DFT results

1. MnF4 (I4/mmm): PBE formation energy -2.2 eV/atom [experiment: MnF4 (phase not stated): formation enthalpy = -1108 kJ/mol (298 K)]
2. Mn2Fe2PdZn intermetallic (P4/nmm): r2SCAN largest atomic moment 3.86 μB, magnetisation 0.00 T, size of the spin polarisation at Fermi level 0.0 %, lead of parallel spins over the best other order -140 meV per magnetic atom